Calculated properties

NbRbS3 (Cmc2_1, no. 36); r2SCAN+rVV10; E_f -1.3 eV/atom
Al2Ga2Li (I4/mmm, no. 139); r2SCAN; E_f -0.1 eV/atom
Tl6Pd2S3 (P31m, no. 157); r2SCAN+rVV10; E_f -0.3 eV/atom
GaHgBSe4 (I-4, no. 82); r2SCAN+rVV10; E_f -0.4 eV/atom
IrFeY (Imma, no. 74); r2SCAN; E_f -0.6 eV/atom
NaSb3O4I2 (Amm2, no. 38); r2SCAN; E_f -1.2 eV/atom
Tl3TaS4 (I-43m); r2SCAN; E_f -0.8 eV/atom
NbCoP2 (P-6m2); r2SCAN; E_f -0.8 eV/atom